Calculated properties

Crystal & Symmetry & Case & observed & Theory & Remark & Ionization energy [eV] \\
\hline
CuPt-ordered Ga2AsSb & R3m & (11-20) surface, 8.5 Å film & - & PBE & - & 4.74 \\
2H-SSeW & - & isolated sheet, 1 monolayer & - & LDA & doubtful & 5.36 \\
trigonal AsGaInN(11-20) surface & P3m1, trigonal & 5.6 Å thick & - & revPBE & - & 4.63 \\
orthorhombic CaI2(001) surface & Pnnm, orthorhombic & 9.1 Å thick & - & LDA & - & 6.25 \\
ilmenite-type LiO3Ta(0001) surface & R-3, rhombohedral & 9.7 Å thick & - & PBE & - & 6.75 \\
ilmenite NaO3Sb(10-11) surface & R-3, rhombohedral & 13.5 Å thick & - & PBE+D3(BJ) & - & 6.31 \\
tetragonal NbO4V(110) surface & I41md, tetragonal & 7.0 Å thick & - & r2SCAN & - & 5.38 \\
W3S5Se & - & sheet & - & PBE & doubtful & 5.40 \\
AgBaO2 & - & (001)-cut slab, slab thickness of about 9 Å, surface indexed in the ordered cell & - & r2SCAN & - & 4.31 \\
rocksalt ClNa(110) surface & Fm-3m, cubic & 16.1 Å thick & ClNa (Fm-3m): ionisation energy = 8.54 eV (photoelectric threshold) & PBE+D3(BJ) & - & 6.28 \\
baddeleyite-type NbNO & P21/c & (001) surface, 7.6 Å film & - & PBEsol & - & 6.88 \\
monoclinic Bi4GeSnTe8 & C2/m, monoclinic & isolated sheet, 2L & - & HSE06@PBE & - & 5.03 \\
orthorhombic GaLiSSe(100) surface & Pmn21, orthorhombic & 5.8 Å thick & - & PBEsol & - & 5.89 \\
YAlN2 & R3m & (11-20) surface, 5.1 Å film & - & LDA & - & 3.82 \\
O4SiSn & - & (100)-cut slab, around 9 Å in thickness, indices relative to the ordered structure's axes, outermost O exchanged for Se & - & r2SCAN+rVV10 & - & 5.33 \\
hexagonal Na3P(0001) surface & P63/mmc, hexagonal & 17.5 Å thick & - & LDA & - & 2.44 \\
Sb4Se3Te3 & Cm & sheet, 2 layers & - & LDA & doubtful & 5.36 \\
tetragonal N5Sc4Y(001) surface & I4/m, tetragonal & 6.8 Å thick & - & LDA & - & 3.77 \\
monoclinic GeO4Si(001) surface & P21/c, monoclinic & 7.1 Å thick & - & r2SCAN & - & 7.57 \\
2H-MoTe2 & - & isolated sheet, 2L & MoTe2 (P63/mmc): ionisation energy = 4.9 eV ((0001) face, photoemission) & rev-vdW-DF2 & - & 5.01 \\
CsCdBr3 & P63/mmc & (10-10) surface, 13.2 Å film & - & RPBE & - & 5.72 \\
orthorhombic OSn & Pmn21, orthorhombic & isolated sheet, 1 monolayer & OSn (P4/nmm): ionisation energy = 4.65 eV (film, p-type, measured in air, photoelectron spectroscopy in air) & SCAN & - & 5.70 \\
N2OSi2 & - & (110)-cut slab, t ≈ 14 Å, outermost N atoms replaced with Sb & - & r2SCAN & - & 5.17 \\
trigonal Si3Sn(10-10) surface & P-3m1, trigonal & film thickness: 3.5 Å, termination: H & - & PBE & - & 4.70 \\
chalcopyrite AgInSe2 & I-42d & (110) surface, 6.4 Å film & - & rev-vdW-DF2 & - & 5.82 \\
monoclinic HfN4Sr2Zr(010) surface & C2/m, monoclinic & 5.0 Å thick & - & PBEsol & - & 2.67 \\
rhombohedral MgPbSeTe(11-20) surface & R3m, rhombohedral & 6.4 Å thick & - & PBE & - & 4.65 \\
cubic K2SiF6 & Fm-3m & (110) surface, 8.6 Å film & - & r2SCAN & - & 8.74 \\
CsI3 & Pnma & (001) surface, 15.1 Å film & - & HSE06@PBE & - & 6.59 \\
tetragonal GeS2(110) surface & I-42d, tetragonal & 11.8 Å thick & - & r2SCAN & - & 6.91 \\
CsSrBr3 & Pnma & (100) surface, 4.2 Å film & - & PBEsol & - & 6.15 \\
orthorhombic AlAs2K2Na(010) surface & Ibam, orthorhombic & 22.7 Å thick & - & LDA & - & 2.22 \\